Computed values

Bis(diethylamino)silane adsorbed on a full inhibitor layer of (dimethylamino)trimethylsilane (bound by SiMe3(NMe2) + H* → SiC3H9* + C2H7N; 2.8 per nm²), less one molecule per cell, on OH-terminated amorphous SiO2 (4.1 OH nm⁻²) (1.45 nm² cell, gas at 10 Pa) was studied in transition-state theory on ωB97M-V//r²SCAN+rVV10 (remark: not checked against measurements; one patch of a glass that a learned potential made; the slab has a lower form; with estimated vibrations), where its log10 of the equilibrium site occupancy (fraction of sites) by the intact molecule at 250 °C, neglecting reactions equals -7.9.

Mo(CO)6 adsorbed on a full inhibitor layer of CF3COOH (bound by CF3COOH + NH2* → C2O2F3* + NH3; 3.4 per nm²), less one molecule per cell, on amorphous Si3N4 with 4.3 NH2 and 4.3 NH per nm² (1.16 nm² cell, gas at 10 Pa) was studied in transition-state theory on ωB97M-V//r²SCAN+rVV10 (remark: not checked against measurements; one patch of a glass that a learned potential made; the slab has a lower form; with estimated vibrations), where its log10 of the equilibrium site occupancy (fraction of sites) by the intact molecule at 250 °C, neglecting reactions equals -6.4.

Within transition-state theory on optB88-vdW//r²SCAN+rVV10, dicarbonyl(methylcyclopentadienyl)(nitrosyl)molybdenum adsorbed on a full inhibitor layer of bis(dimethylamino)dimethylsilane (bound by SiMe2(NMe2)2 → SiC4H12N* + C2H6N*; 1.3 per nm²) on clean tungsten (110) surface (1.48 nm² cell, gas at 10 Pa) (remark: not checked against measurements; with estimated vibrations) is found to have a log10 of the equilibrium site occupancy (fraction of sites) by the intact molecule at 250 °C, neglecting reactions of -12.9.

Within transition-state theory on optB88-vdW//r²SCAN+rVV10, tricarbonyl(1,3-cyclohexadiene)ruthenium adsorbed on a full inhibitor layer of acetic acid (bound by AcOH → C2H3O2* + ½ H2; 7.6 per nm²), less one molecule per cell, on bare Ru(0001) (1.57 nm² cell, gas at 10 Pa) (remark: not checked against measurements; with estimated vibrations) is found to have a log10 of the equilibrium site occupancy (fraction of sites) by the intact molecule at 250 °C, neglecting reactions of -9.0.